First-principles data

Ga4NAs2P [R3m] by mBEEF → V/N 19.4 Å3/atom